compound	symmetry	theory	result
BiTiNbO6	P1	r2SCAN shifted to the HSE06 gap with spin–orbit coupling	RI at 589 nm (49° from the c axis) 2.36; RI at 589 nm (47° from the c axis) 2.38; index of refraction at 39° to the a-axis for a wavelength of 589 nm 2.45
La4CuGe3	Pmm2	DFT-r2SCAN	formation energy from the elements -0.74 eV/atom
PbVF5	I4/m	r2SCAN+U	magnetic moment 0.07 μ_B/atom
TaPd12Zn3	P4/mmm	DFT-r2SCAN	interband ε2 at 3 eV 14; interband ε2 at 5 eV 5.7
Ca2Pd3Ge2	Pmma	DFT-r2SCAN	interband ε2 at 0.5 eV 53; interband ε2 at 0.75 eV 39; interband ε2 at 1 eV 26; interband ε2 at 1.25 eV 19; interband ε2 at 1.5 eV 29; interband ε2 at 2 eV 14
Zr5Al2Te2	Cmce	DFT-r2SCAN	average Bader volume of Zr 17.6 Å3; average Bader volume of Al 22.4 Å3; average Bader volume of Te 32.2 Å3
CdMnSe2	P3m1	r2SCAN+rVV10	shortest Mn–Se distance 2.53 Å; shortest Cd–Se distance 2.62 Å
ScPd6Ga2	C2/m	DFT-r2SCAN	shortest Pd–Ga distance 2.51 Å; shortest Sc–Pd distance 2.59 Å